Task: estimate the DFT (LDA) result for hexagonal HgP₂ in P6₃/mmc, No. 194.
Answer: ΔE_f 0.04 eV/atom

Task: estimate the r2SCAN+D4+SOC result for tetragonal Sr₂Ca₂SbBiO in I4mm, No. 107 ([001] axis strained uniaxially by -1%).
Answer: strain energy 0.691 meV atom⁻¹ and uniaxial tensile stress (negative in compression) -0.803 GPa